Al6P5As (P3m1), on the lattice of Ga6P5As by DFT-PBEsol (remark: without LO-TO splitting) → highest Γ-point phonon frequency 479 cm-1
IrCu (P-6m2) by DFT-PBE → θD^el 325.6 K